Computed values

1. tetragonal niobium trialuminide in #139, Al on Nb's site paired with one Nb vacancy, D0₂₂ phase: DFT-r2SCAN (remark: not checked against measurements) pair binding energy (positive if bound) for Nb vacancy and Al on Nb's site 0.15 eV
2. a-In-Zn-O (cation ratio In:Zn = 1:3), random O atom, defects: none: r²SCAN with half a core hole (remark: such values missed their lab check; a learned potential made the glass) ⟨E_onset⟩ of the O K edge (mean of 32 sites, σ_abs = 0.25 Mb, broadening 1 eV, aligned to exp. ZnO peak) 531.67 eV, lower end of the range of oxygen K-edge onsets across 32 sites (defined at 0.25 Mb, 1 eV spectral broadening, energy axis calibrated with the measured ZnO peak) 530.85 eV, max E_onset of the O K edge (32 sites, σ_abs = 0.25 Mb, broadening 1 eV, aligned to exp. ZnO peak) 532.26 eV, spread (1 s.d.) of the X-ray absorption onset at the oxygen K edge among 32 sites 0.33 eV, mean O K-edge leading-edge position at 0.25 Mb for the 6 sites with 2 In and 2 Zn in the first coordination shell (1 eV broadening, calibrated to the experimental ZnO peak position) 531.63 eV, mean O K-edge leading-edge position at 0.25 Mb for the 3 sites with 3 In and 1 Zn in the first coordination shell (1 eV broadening, calibrated to the experimental ZnO peak position) 531.51 eV
3. amorphous Si2N2O, reaction Si-N + HBr → Si-Br + H-N of one molecule with one Si-N bond, at one 1.73 Å bond picked for a low transition state, with the attacked Si bonded to 1 O and 3 N, and the leaving N to 3 Si at angles of 93° and 156° to the bond: r²SCAN on r²SCAN+rVV10 geometries (remark: the same calculation in r2SCAN+rVV10 missed its lab check on reaction energies; a learned potential made the glass; the attacked bond doesn't fully break) ΔE_rxn (vs. free molecule + empty glass, negative = favourable) 0.72 eV
4. gaseous CoMe(CO)4⁻, doublet, rearranged, anion of: tetracarbonyl(methyl)cobalt: ωB97X-D3(BJ) minimum interatomic separation between Co and C 1.766 Å
5. Ge-doped antipolar orthorhombic Pbca ZrO2 with 6.25% of the cation sites occupied by Ge, epitaxial constraint: polar phase (001), biaxial strain -3%, orientation of lowest energy for this phase, 1 SQS, Zr30Ge2O64: r²SCAN+rVV10 (remark: not checked against measurements) relative energy with respect to the ferroelectric Pca2_1 film -46.6 meV per formula unit
6. H2O on unpassivated IrO2(110), 0.83 intact molecules per nm²: r²SCAN+rVV10 (remark: the thin slab distorts) shortest bond from adsorbate O to surface Ir 2.09 Å, shortest H···acceptor distance in an O-H···O hydrogen bond from the adsorbate 1.54 Å, largest-magnitude change in O-H bond length on adsorption (signed) 0.084 Å
7. a-InGaZnO4 cooled at a rate of 3 × 10¹² K/s, O atom (bonded to 2 Ga and 1 Zn; 3.72 Å from the defect) at an O vacancy holding one H (charge -1; as H on metal; the missing O was bonded to 1 In, 1 Ga and 1 Zn; nearest metals In at 1.7 Å, Ga at 1.8 Å, Zn at 2.1 Å, Zn at 2.8 Å and Ga at 3.1 Å): HSE06 on r²SCAN geometries (remark: such values missed their lab check; a learned potential made the glass; metals trap two of the electrons, and in HSE06 such forms are almost never as stable as charge +1) ¹⁷O NMR quadrupolar coupling parameter C_Q 4.90 MHz
8. the gas-phase dissociation Sn(SMe)4⁺ → Sn(SMe)3 + SMe⁺: ωB97M-V//ωB97X-D3(BJ) (remark: not checked against measurements) reaction energy for dissociation at 0 K 3.79 eV